Ra(OH)Br·2H2O in P4/nmm was studied in r2SCAN+rVV10, where its E_form equals -1.54 eV per atom.
Ti3V2Ga3 in Immm was studied in r2SCAN meta-GGA, where its E_form equals -0.39 eV per atom.
Within r2SCAN+rVV10, KGaZrCl6 in P42nm is found to have an E_form of -1.89 eV per atom.
Within r2SCAN meta-GGA, RbPt2S3 in R-3m is found to have an E_form of -0.82 eV per atom.
Within r2SCAN+U, CaPuF6 in R-3m is found to have an E_form of -3.96 eV per atom.
Within r2SCAN meta-GGA, Sc2Ni4Al3 in Cmce is found to have an E_form of -0.59 eV per atom.
CaMoON2 in P1 was studied in r2SCAN meta-GGA, where its E_form equals -1.46 eV per atom.
Ca3MgBr8 in R-3m was studied in r2SCAN+rVV10, where its E_form equals -2.14 eV per atom.
BaSrReN3 in P63/mmc was studied in r2SCAN meta-GGA, where its E_form equals -0.96 eV per atom.
Li6I5Br in C2/m was studied in r2SCAN+rVV10, where its E_form equals -1.42 eV per atom.
Within r2SCAN meta-GGA, Y2RuIn in P4/mmm is found to have an E_form of -0.52 eV per atom.
Within r2SCAN meta-GGA, Ti12Nb6Ir in R-3 is found to have an E_form of -0.02 eV per atom.
Within r2SCAN meta-GGA, InNb4O5F in P4/mmm is found to have an E_form of -2.29 eV per atom.
Ca3Ru4Sn4 in I-43m was studied in r2SCAN meta-GGA, where its E_form equals -0.36 eV per atom.
Within r2SCAN meta-GGA, NdMgPt in P-62m is found to have an E_form of -0.95 eV per atom.
CdGeTeO6 in P-31c was studied in r2SCAN meta-GGA, where its E_form equals -1.44 eV per atom.